r²SCAN run on MnNi₂ [C2/m], (001) surface, slab: large finished: DFT-r2SCAN adsorption energy of atomic carbon = 1.68 eV, DFT-r2SCAN adsorption energy of atomic oxygen = -0.46 eV, carbon adsorption energy minus oxygen adsorption energy with the r2SCAN meta-GGA functional = 2.14 eV
r2SCAN+rVV10 run on MgTaF₇ [Imma], (011) surface (remark: may be polar) finished: surface formation energy = 0.43 J/m2
r²SCAN run on Os₅GaAl₇ [I4mm] finished: V/N = 13.7 Å³/atom
r²SCAN run on K₂Ag₃In [Pmma], (001) surface finished: work function φ = 3.22 eV
HSE06, as a correction to r2SCAN+rVV10 run on BaH₂S₄ [P2₁], (100) surface (remark: about 0.6 eV more on a face of like energy) finished: ionization energy of the lowest-energy surface (HSE06) = 5.14 eV, electron affinity (EA) from the HSE06 hybrid functional = 2.68 eV
r²SCAN run on In₂TiO₅ [Pnma] finished: modulus of elasticity in shear = 81 GPa, modulus of elasticity = 213 GPa
r²SCAN run on Ba₂Zr₂TiO₈ [Cm], (010) surface finished: surface formation energy = 1.01 J/m2
HSE run on Ga8Te3S5 [R3m] finished: calculated minimum direct band gap = 1.60 eV, calculated E_gap with SO coupling = 1.43 eV
r²SCAN run on TiMo₂Ga₂B₄ [Immm] finished: net magnetic moment μ = 0.00 μB/atom
r²SCAN run on Li₂Mg₃Hg₃SiS₉ [Cm], (132) surface finished: surface formation energy = 0.47 J/m2
LDA against the same mixture relaxed again run on CuAl₃₁As₃₁I [R3m], compare: mixture finished: ΔE_LDA vs. competing-phase mixture = 25 meV/atom
HSE run on CsK₂Cu₃P₂ [R-3m] finished: calculated minimum direct band gap = 1.99 eV, calculated E_gap with SO coupling = 1.99 eV
HSEsol run on AgSc23Te12S24 [Pmm2] finished: net magnetic moment μ = 0.00 μB/atom
r²SCAN run on WCoB [Pnma] finished: ρ = 13.92 g/cm³, E_coh = 6.67 eV per atom, electronic density of states at the Fermi level N(E_F) = 0.197 per eV per atom [expt.: density 13.69 g/cm³]
r2SCAN+rVV10 run on In₇BAs₈S₃₂ [P-4] finished: enthalpy of formation = -0.29 eV per atom
the study of a defect (r2SCAN, against HSE06's band edges) run on ThSiO4 [P21/c], interstitial Cu finished: defect formation energy E_f (E_F at midgap, most favorable chemical potentials) = 2.44 eV, formation energy of interstitial Cu at mid-gap, referenced to elemental Cu = 2.44 eV
r²SCAN run on NaY₆Zr₂N₉ [R3m] finished: enthalpy of formation = -1.80 eV per atom
r2SCAN+rVV10 run on chalcopyrite ZnGeP₂ [I-42d], (110) surface finished: VBM depth below vacuum = 5.56 eV
r2SCAN+U run on AcCoO₃ [Imma] finished: ρ = 9.19 g/cm³, E_hull (compound itself excluded from the hull) = -64 meV/atom, electronic density of states at the Fermi level N(E_F) = 0.11 per eV per atom
r²SCAN run on TaNbIr [Cmm2] finished: modulus of elasticity in shear = 122 GPa, modulus of elasticity = 316 GPa
r2SCAN+rVV10 run on La₃BiN [Pm-3m] finished: calculated band-gap energy = 0.00 eV
r2SCAN+rVV10 run on Li₃Ga₄Se₈ [P-4] finished: ρ = 4.36 g/cm³, E_hull (compound itself excluded from the hull) = 71 meV/atom, E_coh = 3.45 eV per atom, electronic density of states at the Fermi level N(E_F) = 0.40 per eV per atom
r²SCAN run on spinel CdGa₂O₄ finished: net magnetic moment μ = 0.00 μB/atom
r²SCAN run on CdTeO4 [Pbcn] finished: enthalpy of formation = -1.19 eV per atom